Simulation summary

DFT (LDA) predicts that the (010) surface of monoclinic Pt2GeSi (space group P2_1/m) (3.7 Å film) has a density of states within about 0.2 eV of the Fermi level of 0.629 states/eV per atom. PET-MAD-S 1.6 (machine-learned potential) predicts that neutral antisite Te on the Se sublattice (Te_{Se}) in rhombohedral PbCdSeTe (space group R3m) (under -0.5% of biaxial strain in the (0001) plane, 28-atom cell, from the pure elements) has a formation energy of 0.40 eV. DFT-PBEsol gives tetragonal NaLiCl2 (space group P4/mmm) a mean electronic relative permittivity of 2.764, a long-wavelength refractive index (mean over directions) of 1.663 and a birefringence (extraordinary less ordinary index) of 0.000. DFT-PBEsol gives rhombohedral MgTiNi2Bi2 (space group R3m) a bulk modulus of 97 GPa.